Calculated properties

Crystal  Symmetry  Case  Method  Remark  Result
CaYCdAg  F-43m  -  PBEsol  without LO-TO splitting  highest Γ-point phonon frequency 187 cm⁻¹
Ga3AlN2P2  P3m1  +1.5% uniaxial strain along [11-20]  PET-OMat-S (machine-learned potential)  -  energy difference ΔE with respect to the unstrained lattice 1.480 meV per atom; uniaxial normal stress (compression negative) 1.991 GPa
CuAgB₂S₂Se₂  C2, #5  biaxially strained by -1.6% in the (010) plane  LDA  -  computed bandgap energy 1.50 eV
CsK₂TlCl₄  P2/m, #10  biaxially strained by +0.8% in the (001) plane  PBEsol  -  computed smallest valence-to-conduction band gap at the same k-point 4.055 eV
LaLuY2O6  Pm  -  HSE06  -  computed bandgap energy 5.41 eV
WAu  Cmme, #67  in the NbAu lattice  r2SCAN  -  avg. NN distance rNN 2.836 Å; average distance from the W site to its 12 nearest neighbors 2.906 Å
YVSe₄  I4₁/a, #88  -  HSE06  -  ρ 5.060 g cm⁻³; avg. NN distance rNN 2.386 Å; cell parameter a 6.380 Å; unit-cell parameter c 14.70 Å; d_avg (Se site to first-shell neighbours) 2.275 Å
Ca2ZnO3  P-3m1  -  rigid-ion Morse (force field)  -  Hill-averaged shear modulus GH 54.50 GPa; Young's modulus (Voigt–Reuss–Hill average) 143.7 GPa; elastic modulus C11 178.7 GPa; elastic modulus C12 112.0 GPa; elastic modulus C13 92.95 GPa; elastic modulus C33 232.8 GPa
KOsF6  R-3m  -  SevenNet-l3i5 (machine-learned potential)  without LO-TO splitting  highest Γ-point phonon frequency 652 cm⁻¹
Ga₂SSe₂  I4₁md, #109  -  PBEsol  -  incompressibility 27 GPa
Bi2Te3-type In₂Te₃  -  -  LDA  doubtful: the result may owe much to the strain of another method's geometry  density of states within about 0.2 eV of the Fermi energy 0.338 states/eV per atom
In₂Al₄P₅As  P3m1, #156  -  PBEsol+D3(BJ)  -  computed bandgap energy 0.99 eV